With SCAN+rVV10, we obtain for Al5GaP5As (P1) (remark: doubtful: it includes the strain energy of another functional's geometry) an excess enthalpy over a mechanical mixture of C2 Ga6P5As and C2 Al6P5As of 3.858 meV atom⁻¹.